Simulation summary

thermal (non-plasma) ALD of MoSi₂ on the Mo/Si-terminated tetragonal MoSi₂(110) surface, MoI₄ first, then SiH₃N(CH₃)₂, doses: 10 Pa for 2 s then 100 Pa for 10 s, with 5 s purges by a mean-field microkinetic model on r2SCAN+rVV10//rev-vdW-DF2 (worse than guessing on published processes) (remark: this model missed its lab check; growth from the precursor alone may be false; some by-products' volatility is assumed; saturation is unsure, as dense layers rebuild the surface; no growth of MoSi2; that may be false, as this functional puts deposition too far uphill) => net Mo growth per cycle (100 °C) 0.00 atoms/nm², net Si growth per cycle (100 °C) 0.00 atoms/nm², net Mo growth per cycle (200 °C) 0.00 atoms/nm², net Si growth per cycle (200 °C) 0.00 atoms/nm², net Mo growth per cycle (300 °C) 0.00 atoms/nm², net Si growth per cycle (300 °C) 0.00 atoms/nm²
Si–O bond cleavage by aqueous HF₂⁻ in the low-k organosilicate cluster model Si(CH₃)(OH)₂-OSiH₃, microsolvated by 2 extra waters, 1 mol/L etchant, associative route by ωB97M-V/C-PCM//B3LYP-D4 (remark: this method missed its lab check) => Gibbs energy barrier at 25 °C (largest rise from the reactants or any minimum reached first) 57.4 kJ/mol, log10 of the Eyring rate per bond in s⁻¹ (25 °C, 1 mol/L of etchant) 2.7
amorphous InGaZnO_x (In/Ga/Zn molar ratio 1/4/1), Ga atom (bonded to 5 O; to 4 O without the defect; 2.39 Å from the defect) at an O vacancy holding two H (charge +2; as one H on metal and a hydroxyl; the missing O was bonded to 2 Ga and 1 Zn; nearest metals Ga at 1.8 Å, Ga at 1.9 Å, Zn at 2.6 Å, Ga at 2.9 Å and Ga at 3.7 Å) by DFT-r2SCAN (remark: not checked against measurements; a learned potential made the glass; without the cell's charged background, about 0.2 eV higher per unit of positive charge; with the core hole its sign may differ) => initial-state Ga 1s binding-energy shift (relative to its element's mean in the defect-free film) 0.46 eV, initial-state Ga 1s binding-energy shift (relative to the same atom without the defect) 0.21 eV
α-cristobalite SiO2(101) with 4.9 OCH3 per nm², Hf atom (bonded to 4 Cl, and to 2 O of the surface) of intact adsorbed HfCl4, coverage 0.61 per nm² by HSE06 ΔSCF on r2SCAN+rVV10 geometries (remark: not checked against measurements; less sure for a transition metal in a compound) => core-level Hf 4f7/2 binding-energy shift (relative to Hf bonded to 4 Cl in gaseous HfCl4) -2.24 eV
a single Sb adatom at a close-packed step of Ag(100) by transition-state theory on r2SCAN+rVV10 (remark: this method missed its lab check on barriers) => rate per path of descending the step by a hop (25 °C) 2.3e-08 s⁻¹, rate per path of descending the step by a hop (100 °C) 0.00025 s⁻¹, rate per path of descending the step by a hop (250 °C) 9.6 s⁻¹, rate per path of descending the step by a hop (400 °C) 3400 s⁻¹
the transition state of the gas-phase protolysis NbBr5 + (CH3)2NNH2 → Nb(CH3N(CH3)NH)Br4 + HBr, singlet path by ωB97X-D3(BJ) => Nb-Br distance (breaking bond) 2.91 Å, Nb-Br Mayer bond order (breaking bond) 0.54, H-N distance (breaking bond) 1.40 Å, H-N Mayer bond order (breaking bond) 0.23, Nb-N distance (forming bond) 2.10 Å, Nb-N Mayer bond order (forming bond) 1.22
HfC (hafnium carbide) (Fm3̄m, No. 225), Mo diffusion by exchange with a vacancy, substitutional on the Hf site, paired with V_Hf by optB86b-vdW on r2SCAN geometries (remark: not checked against measurements) => solute-vacancy binding energy (positive if they attract) 0.73 eV
clean (101̄0) surface of AlN, Ru atom (bonded to 9 C, and to Al of the surface) of intact adsorbed Ru(EtCp)2, coverage = 0.59/nm2 by r2SCAN on r2SCAN+rVV10 geometries (remark: partly dissociated, with a bond stretched by over 18%) => Bader charge of Ru (ground state) 0.11 e, Bader charge of Ru (with the core hole, counting its charge) -0.07 e, adsorbate's gain of Bader electrons with the core hole (which overstates the charge transfer) 0.25
Si3Ge (P-4m2) with Tl on 3.12% of the Ge sites (3.8×10²⁰ cm⁻³), ordered alloy, periodic array of neutral dopants, at the undoped r2SCAN lattice, no spin-orbit coupling by HSE06 on r2SCAN geometries (remark: not checked against measurements) => Fermi level below the valence band edge (undoped host with as many holes in rigid bands) 0.180 eV, density of states at the Fermi level (undoped host with as many holes in rigid bands) 3.4e+21 per eV per cm³
amorphous InGaZnO_x (In/Ga/Zn molar ratio 2/1/3), Zn atom (bonded to 4 O; to 5 O without the defect; 2.10 Å from the defect) at an O vacancy (charge +2; the missing O was bonded to 1 In, 1 Ga and 2 Zn; nearest metals Zn at 2.1 Å, Zn at 2.3 Å, In at 2.4 Å, Ga at 2.4 Å and Zn at 3.3 Å) by HSE06 on r2SCAN geometries (remark: such values missed their lab check; a learned potential made the glass) => quadrupole coupling C_Q of ⁶⁷Zn 25.3 MHz
a-ZrSiO₄, reaction Si-O + H2 → Si-H + H-O of one molecule with one Si-O bond, at a 1.67 Å scissile bond chosen as representative, where the attacked silicon has 4 O ligands and the leaving oxygen binds 1 Si and 2 Zr at 126° and 129° to the bond by transition-state theory on r2SCAN+rVV10 (remark: not checked against measurements; a learned potential made the glass; may be several orders of magnitude too high; the search is unsure in glasses with a metal; includes the molecule's move from another atom, where it may react more easily; no tunnelling or back reaction) => log10 of the rate constant in s⁻¹ (once the molecule is beside the bond, 25 °C) -26.7
GaAs (gallium arsenide) (F4̄3m, No. 216), As substituting for Ga at the As-core vacancy-type Frank partial dislocation, b = 1/3⟨111⟩, ξ = ⟨110⟩, SF plane (111), best core geometry from the search, supercell length 16.0 Å per defect along the line by DFT-r2SCAN (remark: this method missed its lab check in Si; the clean core has a lower form, which was corrected for) => binding energy to the dislocation (positive if they attract, Fermi level 0.09 eV above the valence band) 0.90 eV, binding energy to the dislocation (positive if they attract, Fermi level 0.85 eV above the valence band) 1.54 eV
an N vacancy with added F near the interface of Al2O3 on GaN(0001), 0.9 Å into the GaN from interface 2, the N face, (000-1), of GaN against Al2O3 by DFT-HSE06 (remark: one site in one model; one charge is only metastable; this method missed its lab check) => transition level above valence band of GaN (+2/+1) 3.22 eV
amorphous ternary oxide containing gallium and zinc in a mole ratio of 1 to 2, O atom (bonded to 4 Zn; 2.90 Å from the defect) at an O vacancy with one H 2.6 Å away (charge -1; as H on metal; the missing O was bonded to 4 Zn; the metals nearest to the vacant site are Zn at 1.5 Å, Zn at 1.6 Å, Zn at 1.8 Å, Zn at 2.1 Å and Zn at 3.5 Å) by LAK on r2SCAN geometries (remark: such values missed their lab check; a learned potential made the glass; metals trap two of the electrons, and in HSE06 such forms are almost never as stable as charge +1) => quadrupole coupling C_Q of ¹⁷O 1.75 MHz
Cl added to a regular C-C bond near the SiO₂/4H-SiC polar-face interface (model 4), 1.1 Å inside 4H-SiC from interface 1, SiO₂/4H-SiC on the (0001) Si face by DFT-r2SCAN (remark: one site in one model; the passivant doesn't stay bonded at the defect; its depth differs with its charge; not checked against measurements) => binding energy (positive if bound) relative to a free Cl atom (charge -1 before and after) 3.14 eV, binding energy (positive if bound) relative to a free Cl atom (Fermi level at mid-gap of 4H-SiC) 0.70 eV, binding energy (positive if bound) relative to a free Cl atom (Fermi level at the CBM of 4H-SiC) 2.00 eV
N on As's site with added H near the interface of Al2O3 on As-terminated In0.5Ga0.5As(001), 3.8 Å inside the In₀.₅Ga₀.₅As from interface 1, where its top As-terminated (001) surface meets Al₂O₃ by DFT-HSE06 (remark: one site in one model; this method missed its lab check) => isotropic Ga-69 hyperfine coupling of the atom with the most spin (charge state 0) 2094.3 MHz
otherwise H-terminated Ge(110), band of the rock of BH2 bonded to two Ge (mixed with the twist of BH2 bonded to two Ge; one mode per cell) at the reacting site after the step B2H6(g) → BH3* + BH3(g) (at two bonded surface atoms (bare Ge and bare Ge)), cell area 1.4 nm² by DFT-PBEsol (remark: not checked against measurements; the product may have lower forms) => infrared intensity (per cell, field normal to the surface) 0.1 km/mol
abstraction reaction Nb(CH₃O)₅ + Cl → Nb(CH₃O)₄(HCHO) + HCl in the gas phase by r2SCAN-D4//ωB97X-D3(BJ) (remark: the same calculation in ωB97M-V missed its lab check on transition metals' reaction enthalpies) => reaction enthalpy at 298 K -64.4 kJ/mol
a free-standing (001) film of 6 cation layers cut from β (C2/m) Ga2O3, indexed on a 12.2 × 3.0 × 5.8 Å cell, 2×1 cell, with 1 × (O replaced by 2 Cl) on each face per 37 Å² cell by r2SCAN on r2SCAN+rVV10 geometries (remark: not checked against measurements) => surface energy (mean of both faces, relative to the crystal and free HCl and H2O at 0 K) 0.62 J/m2, energy relative to the bulk β (C2/m) phase and free HCl and H2O at 0 K 119.5 meV per cation, energy change from the bare film (per O replaced by 2 Cl, taking up HCl and giving off H2O, negative if favorable) -2.317 eV
Zn-precovered Ir(111) slab (15.5 Zn atoms/nm²) with adsorbed Ir(acac)3, 1.61 nm² cell, acac: acetylacetonate by r2SCAN+rVV10//rev-vdW-DF2 (remark: the same calculation in rev-vdW-DF2 missed its lab check on clean surfaces) => adsorption energy (negative if bound) -0.64 eV
amorphous InGaZnO_x (In/Ga/Zn molar ratio 1/2/1), O atom (bonded to 2 In, 1 Ga and 1 Zn; 3.14 Å from the defect) at an O vacancy (charge +2; the missing O was bonded to 2 Ga and 1 Zn; nearest metals Zn at 2.1 Å, Ga at 2.3 Å, Ga at 2.9 Å, Ga at 3.0 Å and Zn at 3.7 Å) by LAK on r2SCAN geometries (remark: such values missed their lab check; a learned potential made the glass) => quadrupole coupling C_Q of ¹⁷O 1.96 MHz
N₂H₄* dissociation to NH₂NH* + H* on F/Rh(111) with 11.9 F atoms/nm², surface cell area 1.01 nm² by harmonic transition-state theory on RPBE//rev-vdW-DF2 (remark: a lower path, on which other bonds change too, may exist) => log10 of the forward rate constant in s⁻¹ (200 °C) -10.8, log10 of the forward rate constant in s⁻¹ (300 °C) -6.5, log10 of the forward rate constant in s⁻¹ (400 °C) -3.5, log10 of the backward rate constant in s⁻¹ (300 °C, per site at unit coverages) 0.8
H-covered Si₀.₅Ge₀.₅(100) surface (2×1, 1 H on each dimer atom), etch step (*Ge)(*Si)GeH2 + H(g) → (*Si)GeH3 + *Ge• (H• breaking the Ge-Ge back bond; once the site has reacted with 1 H2), at a site with one Ge that starts bonded to H at 1.53, H at 1.54, Si at 2.39 and Ge at 2.43 Å, whose 2.43 Å bond breaks, 1.22 nm² cell by r2SCAN+rVV10 (remark: not checked against measurements; one random arrangement of the alloy) => reaction energy (from the separated reactants to the product) -1.01 eV
wet-etch step in which aqueous OH⁻ breaks the Zr-O bond of the ZrO₂ cluster model Zr(OH)F₂-OZr(OH)₃, extra explicit H2O: 3, etchant: 1 mol/L, reaction type: hydrolysis by PBE0-D3(BJ)/SMD//B3LYP-D4 (remark: this method missed its lab check; the change with temperature is unreliable; the metal has fewer neighbors than in many solids, so may react far more easily than its film; the metal may hold too few waters; ωB97M-V's barriers on metals are below measured ones; forms with a further bridge, which can be much lower, were left out) => log10 of the Eyring rate per bond in s⁻¹ (80 °C, 1 mol/L of etchant) 4.8
amorphous InGaZnO4 (cooled at 270 K/ps), O atom (bonded to 1 In and 3 Zn; 2.70 Å from the defect) at two interstitial H from a split H2 (charge 0; as one H on metal and a hydroxyl; the metals nearest to either H are Zn at 1.7 Å, In at 2.1 Å, Zn at 2.5 Å, Zn at 2.5 Å and In at 2.7 Å) by HSE06 on r2SCAN geometries (remark: such values missed their lab check; a learned potential made the glass) => quadrupole coupling C_Q of ¹⁷O 2.96 MHz
noncentrosymmetric orthorhombic Pca2₁ polymorph of ZrO₂, (011) film, biaxial in-plane strain of +3% by HSE06 on r2SCAN+rVV10 geometries (remark: not checked against measurements) => calculated band gap 5.49 eV
CHOH adsorbed on Ru(0001) precovered with 0.6 cymene per nm², 1.59 nm² cell, cymene: p-cymene by rev-vdW-DF2 (remark: an adsorbed state may be short-lived) => net Bader charge on the adsorbate -0.43 e, work function change on adsorption -0.15 eV, highest harmonic wavenumber of the adsorbate 3495 cm-1
gas-phase dissociative ionization e⁻ + La(NMe2)2(OH) → La(NMe2)2 + OH⁺ + 2 e⁻ by r2SCAN-D4//ωB97X-D3(BJ) (remark: not checked against measurements) => thermochemical threshold energy at 0 K 18.00 eV
β-silicon nitride, Ag_Si, charge -2, spin 1/2, about Cs symmetry, nucleus: N with 2 Si at 1.63 to 1.64 Å and 1 Ag at 2.09 Å, 2.09 Å from the atom with the most spin, mean of 2 alike by r2SCAN on HSE06 geometries (remark: in a test radical the isotropic part was over 25% off the all-electron value) => isotropic ¹⁴N hyperfine coupling a 4.68 MHz, axial ¹⁴N hyperfine coupling b (A∥ = a + 2b) 2.70 MHz
amorphous Al₂O₃ on an amorphous InGaZnO₄ substrate, Al atom (bonded to 4 O at 1.75 to 1.99 Å; 3.8 Å from the defect's centre; 2.9 Å into the amorphous Al2O3 from the interface) at an O vacancy with added F (charge +1; 0.9 Å into the amorphous Al2O3 from the interface) in a stack by PBEsol ΔSCF on HSE06 geometries (remark: atoms' shifts narrowly missed their lab check; one small model of the interface; includes a wider rearrangement of the stack; atoms move off their sites; the frozen core made Al's shifts 12% off in test molecules) => core-level Al 2p binding-energy shift (relative to the same atom without the defect) 1.00 eV, initial-state part of the Al 2p shift (relative to the same atom without the defect) 1.03 eV, final-state (screening) part of the Al 2p shift (relative to the same atom without the defect) -0.03 eV
cubic In₂O₃ (Ia-3) doped with 1.9×10²¹ cm⁻³ B (6.25% of the In sites), ordered neutral dopants, site CN = 6 (O neighbors), undoped-host lattice (r2SCAN), site sym. 1, w/o SOC by DFT-r2SCAN (remark: the same calculation in HSE06 missed its lab check; another form is close in energy, and other methods may prefer it; other states lie between the host-like edges) => calculated change in the band gap on doping (between the host-like band edges) 0.045 eV
ScAl₇N₈ (Cm, No. 8), Arᵢ, atomically ordered alloy by DD-RSH-CAM (remark: the carriers may be the host's own; a lower state may be missing; a charge may not be stable; not converged with the cell's size; this method missed its lab check) => transition level above valence band (+1/0) 2.36 eV, transition level below conduction band (+1/0) 3.64 eV